First-principles data

According to PET-OMAD-S (machine-learned potential), Ruddlesden-Popper Ba2SnO4 (space group I4/mmm) (-1% uniaxial strain along [001]) has an E(ε) − E(0) of 0.848 meV/atom and a uniaxial tensile stress (negative in compression) of -1.639 GPa.
At the SCAN+rVV10 level, ScSnSbTe<sub>4</sub> (space group R3m) (-2% strain applied along the [0001] axis) shows an E(ε) − E(0) of 1.747 meV/atom and a uniaxial tensile stress (negative in compression) of -0.847 GPa.
At the PET-OMAD-S+D3(BJ) (machine-learned potential) level, Ga<sub>2</sub>Se<sub>2</sub>S (space group Cm) (-4.5% (100) biaxial strain) shows an E(ε) − E(0) of 41.67 meV/atom and a half-trace of the in-plane stress tensor (compression negative) of -7.397 GPa.
According to GFN1-xTB (tight binding), GeSi2 (space group Imma) (+0.5% uniaxial strain along [010]) has an E(ε) − E(0) of 0.200 meV/atom and a uniaxial tensile stress (negative in compression) of 0.568 GPa.
According to vdW-DF, AgSn2 (space group Fm-3m) (+1.6% biaxial strain in the (111) plane, other dimensions held) has an E(ε) − E(0) of 4.188 meV/atom and a half-trace of the in-plane stress tensor (compression negative) of 1.279 GPa.
According to PET-MAD-S 1.6 (machine-learned potential), SrAlF6 (space group Fm-3m) (+3.6% biaxial strain in the (001) plane, other dimensions held) has an E(ε) − E(0) of 19.33 meV/atom and a half-trace of the in-plane stress tensor (compression negative) of 4.150 GPa.
At the HSE level, α-tin (space group Fd-3m) (+2.4% (001) biaxial strain) shows an E(ε) − E(0) of 8.567 meV/atom and a half-trace of the in-plane stress tensor (compression negative) of 1.603 GPa.
At the r²SCAN+D3(BJ) level, Cu<sub>2</sub>TeBr<sub>6</sub> (space group R-3) (+2.4% [1-100] uniaxial strain, lateral dimensions fixed) shows an E(ε) − E(0) of 1.852 meV/atom and a uniaxial tensile stress (negative in compression) of 0.842 GPa.
According to DFT-LDA, indium vanadate (space group Cmcm) (-0.8% strain applied along the [100] axis) has an E(ε) − E(0) of 0.383 meV/atom and a uniaxial tensile stress (negative in compression) of -1.152 GPa.
At the GGA-PBEsol level, CdZn<sub>3</sub>Se<sub>3</sub>Te (space group Cm) (+3% [001] uniaxial strain, lateral dimensions fixed) shows an E(ε) − E(0) of 5.582 meV/atom and a uniaxial tensile stress (negative in compression) of 2.342 GPa.
At the WC level, TaP (space group I41md) (-1.6% uniaxial strain along [110]) shows an E(ε) − E(0) of 5.302 meV/atom and a uniaxial tensile stress (negative in compression) of -6.843 GPa.
According to PET-OMAD-S (machine-learned potential), beta-Si3N4 (space group P63/m) (+3.38% shear strain between [0001] and [11-20]) has an E(ε) − E(0) of 3.335 meV/atom and a shear stress σ<sub>s</sub> of 3.009 GPa.
According to r²SCAN, Cu<sub>3</sub>AgCl<sub>4</sub> (space group I-42m) (-0.8% (001) biaxial strain) has an E(ε) − E(0) of 0.167 meV/atom and a half-trace of the in-plane stress tensor (compression negative) of -0.161 GPa.
At the GGA-PBEsol level, antifluorite magnesium silicide ((110) biaxial strain, ε<sub>∥</sub> = +3%, ε<sub>⊥</sub> = 0) shows an E(ε) − E(0) of 15.69 meV/atom and a half-trace of the in-plane stress tensor (compression negative) of 3.710 GPa.
According to CHGNet 0.3.0+D3(BJ) (machine-learned potential), ilmenite-type magnesium metagermanate (-1% strain applied along the [0001] axis) has an E(ε) − E(0) of 0.530 meV/atom and a uniaxial tensile stress (negative in compression) of -1.661 GPa.
At the DFT-LDA level, zincblende indium(III) nitride (-1% strain applied along the [110] axis) shows an E(ε) − E(0) of 0.771 meV/atom and a uniaxial tensile stress (negative in compression) of -1.517 GPa.
At the r²SCAN level, SrCaAl2Si2O8F2 (space group C2) (-2.25% biaxial strain in the (010) plane) shows an E(ε) − E(0) of 10.21 meV/atom and a half-trace of the in-plane stress tensor (compression negative) of -6.789 GPa.
At the PET-OMat-S (machine-learned potential) level, cubic double perovskite strontium aluminum niobate (+1.6% [110] uniaxial strain, lateral dimensions fixed) shows an E(ε) − E(0) of 2.885 meV/atom and a uniaxial tensile stress (negative in compression) of 4.632 GPa.
At the GGA-PBEsol level, HfSn2PtS8 (space group C2/m) (+3% biaxial strain in the (100) plane) shows an E(ε) − E(0) of 7.436 meV/atom and a half-trace of the in-plane stress tensor (compression negative) of 1.696 GPa.
At the PET-MAD-S 1.6 (machine-learned potential) level, Li2TiF6 (space group P-31m) (+3.38% shear strain between [0001] and [1-100]) shows an E(ε) − E(0) of 1.802 meV/atom and a shear stress σ<sub>s</sub> of 1.693 GPa.
At the GGA-PBEsol level, ReK2RbO4 (space group I-4, no. 82) (biaxially strained by -1.6% in the (001) plane) shows an E(ε) − E(0) of 2.137 meV/atom and a half-trace of the in-plane stress tensor (compression negative) of -1.110 GPa.
According to PET-OMat-S (machine-learned potential), Co<sub>4</sub>CuAgAl<sub>2</sub> (space group Cmmm) (+3% (001) biaxial strain) has an E(ε) − E(0) of 13.57 meV/atom and a half-trace of the in-plane stress tensor (compression negative) of 5.865 GPa.
According to DFT-LDA, Na2LiTaS4 (space group P-42m) (+1% uniaxial strain along [100]) has an E(ε) − E(0) of 0.162 meV/atom and a uniaxial tensile stress (negative in compression) of 0.272 GPa.
At the r²SCAN+D3(BJ) level, sulphur trioxide (space group P2<sub>1</sub>/c) ((010) biaxial strain, ε<sub>∥</sub> = +3%, ε<sub>⊥</sub> = 0) shows an E(ε) − E(0) of 1.788 meV/atom and a half-trace of the in-plane stress tensor (compression negative) of 0.667 GPa.